At the r2SCAN level, an O atom (bonded to 1 In, 1 Ga and 1 Zn; 3.57 Å from the defect) at an O vacancy holding one H (charge +1; as H on metal; the missing O was bonded to 2 In and 1 Zn; nearest metals Zn at 1.9 Å, In at 2.1 Å, In at 2.3 Å, Ga at 3.2 Å and Ga at 3.3 Å) in InGaZnO4 (amorphous, quench rate = 270 K/ps) (remark: such values missed their lab check; a learned potential made the glass) shows a ¹⁷O quadrupole coupling constant (C_Q) of 5.13 MHz and a η (EFG) of 0.25.
At the LAK on r2SCAN geometries level, an O atom (of a hydroxyl; neighbours In at 2.24 Å (which has 5 O), In at 2.33 Å (6 O), In at 2.37 Å (6 O), Zn at 2.49 Å (5 O); H at 0.972 Å; 0.97 Å from the defect) at interstitial H (charge +1; as a hydroxyl; nearest metals Zn at 2.5 Å, In at 2.7 Å, Zn at 2.7 Å, In at 2.8 Å and Zn at 2.8 Å) in amorphous 3:1:1 indium-gallium-zinc oxide (remark: such values missed their lab check; a learned potential made the glass) shows a ¹⁷O quadrupole coupling constant (C_Q) of -7.31 MHz and a η (EFG) of 0.19.
At the HSE06 on r2SCAN geometries level, an O atom (bonded to 2 Ga and 1 Zn; 3.69 Å from the defect) at an O vacancy (charge 0; the missing O was bonded to 1 In, 1 Ga and 1 Zn; nearest metals Zn at 1.7 Å, In at 2.0 Å, Ga at 2.6 Å, Zn at 3.2 Å and Ga at 3.6 Å) in amorphous 1:3:2 indium-gallium-zinc oxide (remark: such values missed their lab check; a learned potential made the glass) shows a ¹⁷O quadrupole coupling constant (C_Q) of 5.61 MHz.
At the LAK on r2SCAN geometries level, an O atom (bonded to 1 In and 2 Ga; 3.22 Å from the defect) at an O vacancy holding two H (charge +2; as one H on metal and a hydroxyl; the missing O was bonded to 1 In and 2 Ga; nearest metals In at 2.0 Å, Ga at 2.2 Å, Ga at 2.2 Å, Ga at 3.2 Å and In at 3.3 Å) in a-In-Ga-O (cation ratio In:Ga = 1:1) (remark: such values missed their lab check; a learned potential made the glass; the structure isn't a minimum in HSE06) shows a ¹⁷O quadrupole coupling constant (C_Q) of 5.06 MHz.
According to LAK on r2SCAN geometries, an O atom (bonded to 1 In and 2 Ga; 3.64 Å from the defect) at an O vacancy holding one H (charge -1; as H on metal; the missing O was bonded to 2 In, 1 Ga and 1 Zn; nearest metals In at 1.8 Å, In at 1.9 Å, In at 2.7 Å, In at 3.3 Å and Ga at 3.6 Å) in amorphous 5:1:3 indium-gallium-zinc oxide (remark: such values missed their lab check; a learned potential made the glass; it may ionize in a larger cell; metals trap two of the electrons, and in HSE06 such forms are almost never as stable as charge +1) has a ¹⁷O quadrupole coupling constant (C_Q) of 3.46 MHz.
According to r2SCAN, an O atom (bonded to 3 In and 1 Ga; 3.65 Å from the defect) at interstitial H (charge +1; as a hydroxyl; nearest metals In at 2.7 Å, In at 2.7 Å, In at 2.8 Å, In at 3.2 Å and Ga at 3.4 Å) in amorphous 2:1:1 indium-gallium-zinc oxide (remark: such values missed their lab check; a learned potential made the glass) has a ¹⁷O quadrupole coupling constant (C_Q) of 1.98 MHz and a η (EFG) of 0.78.
At the HSE06 on r2SCAN geometries level, an O atom (bonded to 1 In, 1 Ga and 1 Zn; to 2 In, 1 Ga and 1 Zn without the defect; 3.18 Å from the defect) at an O vacancy holding one H (charge -1; as H on metal; the missing O was bonded to 2 In, 1 Ga and 1 Zn; nearest metals In at 2.0 Å, Zn at 2.0 Å, Ga at 2.5 Å, In at 2.6 Å and Zn at 3.1 Å) in amorphous 1:3:6 indium-gallium-zinc oxide (remark: such values missed their lab check; a learned potential made the glass; the structure isn't a minimum in HSE06; metals trap two of the electrons, and in HSE06 such forms are almost never as stable as charge +1; includes a lasting rearrangement of the glass; the sign means little, as η is near 1) shows a ¹⁷O quadrupole coupling constant (C_Q) of -3.96 MHz.
According to LAK on r2SCAN geometries, an O atom (bonded to 1 In and 3 Zn; 2.50 Å from the defect) at interstitial H (charge -1; as H on metal; nearest metals Zn at 1.6 Å, Zn at 1.7 Å, Zn at 2.6 Å, Zn at 2.6 Å and Zn at 2.8 Å) in a-In-Zn-O (cation ratio In:Zn = 1:3) (remark: such values missed their lab check; a learned potential made the glass; usually not the lowest form at this charge; includes a lasting rearrangement of the glass) has a ¹⁷O quadrupole coupling constant (C_Q) of -2.63 MHz.
At the HSE06 on r2SCAN geometries level, an O atom (neighbours In at 2.09 Å (which has 5 O), In at 2.13 Å (6 O), In at 2.13 Å (5 O), In at 2.58 Å (6 O); 2.78 Å from the defect) at an O vacancy holding two H (charge 0; as two H on metals; the missing O was bonded to 4 In; nearest metals In at 2.0 Å, In at 2.2 Å, In at 2.3 Å, In at 2.6 Å and In at 3.7 Å) in In2O3 in the amorphous phase (remark: such values missed their lab check; a learned potential made the glass; the sign means little, as η is near 1) shows a ¹⁷O quadrupole coupling constant (C_Q) of 3.64 MHz and a η (EFG) of 0.95.
At the HSE06 on r2SCAN geometries level, an O atom (bonded to 1 Ga and 2 Zn at 1.88 to 2.08 Å) in amorphous 1:1:2 indium-gallium-zinc oxide (quenched, defect-free, sample ID 4) (remark: such values missed their lab check; a learned potential made the glass) shows a ¹⁷O quadrupole coupling constant (C_Q) of 4.62 MHz.
According to r2SCAN, an O atom (bonded to 3 Ga at 1.88 to 2.02 Å) in Ga2O3 in the amorphous phase (quenched, defect-free, sample ID 1) (remark: such values missed their lab check; a learned potential made the glass) has a ¹⁷O quadrupole coupling constant (C_Q) of 4.54 MHz and a η (EFG) of 0.63.
According to r2SCAN, an O atom (bonded to 1 In and 3 Zn; 3.00 Å from the defect) at an O vacancy holding one H (charge +1; as H on metal; the missing O was bonded to 4 Zn; nearest metals Zn at 1.9 Å, Zn at 2.1 Å, Zn at 2.4 Å, Zn at 2.8 Å and Zn at 2.9 Å) in amorphous 1:1:4 indium-gallium-zinc oxide (remark: such values missed their lab check; a learned potential made the glass) has a ¹⁷O quadrupole coupling constant (C_Q) of -3.19 MHz and a η (EFG) of 0.51.
At the r2SCAN level, an O atom (bonded to 2 In and 2 Ga; 3.51 Å from the defect) at interstitial H (charge +1; as a hydroxyl; nearest metals In at 2.7 Å, In at 2.7 Å, In at 2.8 Å, In at 3.0 Å and In at 3.1 Å) in amorphous In-Ga-Zn oxide (In:Ga:Zn = 4:1:1) (remark: such values missed their lab check; a learned potential made the glass; the structure isn't a minimum in HSE06; includes a lasting rearrangement of the glass) shows a ¹⁷O quadrupole coupling constant (C_Q) of -1.87 MHz and a η (EFG) of 0.57.
According to HSE06 on r2SCAN geometries, an O atom (bonded to 4 Zn; 3.75 Å from the defect) at interstitial H (charge +1; as a hydroxyl; nearest metals Zn at 2.5 Å, In at 2.6 Å, In at 2.7 Å, In at 3.1 Å and Ga at 3.2 Å) in amorphous 5:1:6 indium-gallium-zinc oxide (remark: such values missed their lab check; a learned potential made the glass) has a ¹⁷O quadrupole coupling constant (C_Q) of -2.98 MHz.
At the HSE06 on r2SCAN geometries level, an O atom (bonded to 2 In and 1 Ga; 3.13 Å from the defect) at an O vacancy (charge 0; the missing O was bonded to 1 In, 1 Ga and 1 Zn; nearest metals Ga at 1.5 Å, Zn at 1.6 Å, In at 2.1 Å, In at 3.2 Å and In at 3.4 Å) in amorphous 4:2:3 indium-gallium-zinc oxide (remark: such values missed their lab check; a learned potential made the glass) shows a ¹⁷O quadrupole coupling constant (C_Q) of 5.00 MHz.
According to r2SCAN, an O atom (bonded to 2 In and 1 Ga; 3.19 Å from the defect) at interstitial H (charge +1; as a hydroxyl; nearest metals Ga at 2.5 Å, In at 2.7 Å, Zn at 2.7 Å, In at 2.9 Å and Ga at 2.9 Å) in amorphous 1:2:1 indium-gallium-zinc oxide (remark: such values missed their lab check; a learned potential made the glass) has a ¹⁷O quadrupole coupling constant (C_Q) of -4.17 MHz and a η (EFG) of 0.75.
According to HSE06 on r2SCAN geometries, an O atom (bonded to 1 In and 2 Ga; 2.89 Å from the defect) at interstitial H (charge -1; as H on metal; nearest metals Ga at 1.8 Å, In at 1.8 Å, In at 2.9 Å, Ga at 3.0 Å and Ga at 3.3 Å) in a-In-Ga-O (cation ratio In:Ga = 2:1) (remark: such values missed their lab check; a learned potential made the glass; usually not the lowest form at this charge) has a ¹⁷O quadrupole coupling constant (C_Q) of 6.34 MHz.
According to r2SCAN, an O atom (bonded to 3 In and 1 Ga; 3.93 Å from the defect) at an O vacancy (charge +2; the missing O was bonded to 2 In and 1 Ga; nearest metals In at 2.2 Å, In at 2.5 Å, Ga at 3.0 Å, Ga at 3.1 Å and In at 3.3 Å) in amorphous In-Ga-Zn oxide (In:Ga:Zn = 3:1:2) (remark: such values missed their lab check; a learned potential made the glass; includes a lasting rearrangement of the glass) has a ¹⁷O quadrupole coupling constant (C_Q) of 3.19 MHz and a η (EFG) of 0.43.
According to r2SCAN with semicore states, an O atom (bonded to 1 In and 3 Zn at 1.92 to 2.13 Å) (the higher in coupling of 2 such) in a-In-Zn-O (cation ratio In:Zn = 1:5) (quenched, defect-free, sample ID 2) (remark: such values missed their lab check; a learned potential made the glass) has a ¹⁷O quadrupole coupling constant (C_Q) of 2.80 MHz.
According to HSE06 on r2SCAN geometries, an O atom (bonded to 2 In and 2 Ga; 3.23 Å from the defect) at interstitial H (charge -1; as H on metal; nearest metals In at 1.8 Å, In at 2.0 Å, Ga at 2.8 Å, In at 3.0 Å and In at 3.6 Å) in amorphous In-Ga oxide (In:Ga = 1:2) (remark: such values missed their lab check; a learned potential made the glass; usually not the lowest form at this charge; includes a lasting rearrangement of the glass) has a ¹⁷O quadrupole coupling constant (C_Q) of 2.96 MHz.
According to r2SCAN, an O atom (bonded to 3 In and 1 Ga; 3.79 Å from the defect) at an O vacancy holding one H (charge -1; as H on metal; the missing O was bonded to 4 In; nearest metals In at 1.7 Å, In at 1.9 Å, In at 2.2 Å, In at 3.1 Å and In at 3.7 Å) in amorphous 10:1:1 indium-gallium-zinc oxide (remark: such values missed their lab check; a learned potential made the glass; it may ionize in a larger cell; metals trap two of the electrons, and in HSE06 such forms are almost never as stable as charge +1) has a ¹⁷O quadrupole coupling constant (C_Q) of -2.02 MHz and a η (EFG) of 0.85.
At the r2SCAN with semicore states level, an O atom (bonded to 3 Ga at 1.82 to 1.89 Å) in a-In-Ga-O (cation ratio In:Ga = 1:5) (quenched, defect-free, sample ID 2) (remark: such values missed their lab check; a learned potential made the glass) shows a ¹⁷O quadrupole coupling constant (C_Q) of 5.72 MHz.